Computed values

monoclinic BiSbS2Te in Cm, No. 8 by PBEsol+D3 → theoretical energy band gap 0.50 eV
cubic Co2LiSi in Fm-3m, No. 225 by HSE06 hybrid DFT → theoretical energy band gap 0.00 eV
rhombohedral HfSnO3 in R3m, No. 160, input structure in space group R3m by HSE06 hybrid DFT → theoretical energy band gap 3.74 eV
tetragonal OsNaCsO4 in I-4, No. 82 by DD-RSH-CAM → theoretical energy band gap 5.31 eV
hexagonal barium silicide (BaSi2) in P6/mmm, No. 191, (11-20) biaxial strain, ε = -3% by HSE06 hybrid DFT → theoretical energy band gap 0.00 eV; vs experimental value: unstrained BaSi2 (orthorhombic, BaSi2 type, Pnma): band gap = 1.3 eV (300 K, indirect; one of two listed values)
tetragonal K2Cs2OAt2 in I4/mmm, No. 139 by r2SCAN+rVV10 → theoretical energy band gap 1.50 eV
BiGaWO6 in P312 by HSE06 hybrid DFT → theoretical energy band gap 2.64 eV
monoclinic BeMg2O3 in Cc, No. 9 by HSE06 hybrid DFT → theoretical energy band gap 5.92 eV
orthorhombic palladium(IV) fluoride (PdF4) in Fdd2, No. 43, +2.4% equibiaxial strain in (001), other strain components zero by DFT-LDA → theoretical energy band gap 0.75 eV
BeZnSe2 in P3m1 by r2SCAN meta-GGA → theoretical energy band gap 2.86 eV
trigonal MoW3S5Se3 in P3m1, No. 156, under uniaxial strain of +0.8% in the [11-20] direction by HSE06+D3(BJ) → theoretical energy band gap 0.94 eV
NbNiCu2 in Pmmn by optB86b-vdW → theoretical energy band gap 0.00 eV